Calculated properties

La2SnBr2 [R-3m], +1% biaxial strain in the (0001) plane / HSE06+D3 / calculated Eg: 0.62 eV
AgIn3Sb3 [I4mm] / BEEF-vdW / density of states within about 0.2 eV of the Fermi energy: 0.503 states/eV per atom